wurtzite GaN [P63mc], B on Ga's site next to Cd on Ga's site, charge 0, spin 1/2, about C1 symmetry, nucleus: Ga with 4 N at 1.94 to 2.00 Å, 3.28 Å from the atom with the most spin by DD-PBE0 on HSE06 geometries => ⁶⁹Ga quadrupole coupling constant 7.20 MHz, integrated spin magnetization in the atom's Voronoi volume -0.002 electrons
Mo(110) surface, no adsorbates or surface termination groups, reaction CoCp2 → Co(C5H5)* + C5H5* (dissociative adsorption), 1.12 nm² cell by r²SCAN+rVV10 (remark: crowded by its periodic images; the saddle covers only a later part of the step; the saddle covers only part of the step) => zero-point contribution to the activation energy from an intermediate -0.05 eV, ZPE correction to the transition state energy, referenced to the separated reactants -0.12 eV